the (201) GaSr<sub>3</sub>P<sub>3</sub> surface (space group Cmce) (outermost layer Sr, subsurface P, P, Sr and Ga, from the bulk band edges) was studied in HSE06, where its ionization potential equals 4.2 eV.
the (011) Ba<sub>3</sub>B<sub>2</sub>N<sub>4</sub> surface (space group P2<sub>1</sub>2<sub>1</sub>2<sub>1</sub>) (outermost layer half a plane of Ba<sub>2</sub>N<sub>2</sub>, subsurface Ba, from the bulk band edges) was studied in HSE06, where its ionization potential equals 3.5 eV.
Within HSE06, the (001) Os<sub>2</sub>La<sub>3</sub>O<sub>10</sub> surface (space group C2/m) (outermost layer Os, subsurface 2 O, O, O, 2 La, O, O, 2 O, Os and O, from the bulk band edges) is found to have an ionization potential of 7.0 eV.
Within HSE06, the (100) low-temperature clinopyroxene CrLiSi<sub>2</sub>O<sub>6</sub> surface (outermost layer half a plane of O, subsurface LiCr, O, 2 O, Si, Si, 2 O, O, LiCr, 2 O and O, from the bulk band edges) is found to have an ionization potential of 8.3 eV.
Within r²SCAN, the (10-12) surface of SrAl12O19 (space group P63/mmc) (ending in half a plane of Al over AlO, from the bulk band edges) is found to have an ionization potential of 6.4 eV.
Within r²SCAN, the (001) surface of SrAl2O4 (space group C2) (ending in O over Al, from the bulk band edges) is found to have an ionization potential of 7.6 eV.
The (110) surface plane of calciborite (CaB<sub>2</sub>O<sub>4</sub>) (outermost layer Ca, subsurface O, from the bulk band edges) was studied in HSE06, where its ionization potential equals 5.6 eV.
Within r2SCAN+U, the (001) brannerite-type V<sub>2</sub>MnO<sub>6</sub> surface (outermost layer O, subsurface V, from the bulk band edges) is found to have an ionization potential of 5.8 eV.
Within r²SCAN, the (114) ordered Hf<sub>0.75</sub>Zr<sub>0.25</sub>O<sub>2</sub> surface (space group I-42m) (outermost layer half a plane of O, subsurface half a plane of O and 2 Hf, from the bulk band edges) is found to have an ionization potential of 8.3 eV.
the (010) CoBaN<sub>3</sub> surface (space group C2/m) (outermost layer CoBaN3, subsurface CoBaN3, from the bulk band edges) was studied in r²SCAN, where its ionization potential equals 2.8 eV.
the (0001) Ga<sub>2</sub>NiSe<sub>4</sub> surface (space group P-3m1) (outermost layer Se, subsurface Ga, from the bulk band edges) was studied in r2SCAN+rVV10, where its ionization potential equals 4.9 eV.
Within r²SCAN, the (11-20) surface of RbMg(CO3)F (space group P-62m) (ending in MgF over Mg2OF2, from the bulk band edges) is found to have an ionization potential of 6.0 eV.